clean m-HfO<sub>2</sub>(-111), C atom (bonded to 3 H and Pt, and to Hf of the surface) of intact adsorbed Pt(MeCp)Me3, adsorbed at a surface density of 0.76 × 10¹⁴ per cm² / PBEsol ΔSCF on r2SCAN+rVV10 geometries (remark: its lab check passed, but had no case like this) / C 1s core-level binding energy (CLBE, from the surface's pre-adsorption vacuum level, aligned to one measured peak) 289.48 eV
α-quartz SiO2(10-10) with 7.6 vicinal silanols per nm², C atom (in C5H16NSi, which has no bond to the surface; bonded to 3 H and Si; C-Si 1.86 Å) of reacted SiMe3(NMe2) (turned into C5H16NSi (with H from the slab, with no bond to the surface)), coverage 0.76 per nm² / PBEsol ΔSCF on r2SCAN+rVV10 geometries (remark: its lab check passed, but had no case like this; other products may be lower) / C 1s core-level binding energy (CLBE, from the surface's pre-adsorption vacuum level, aligned to one measured peak) 290.98 eV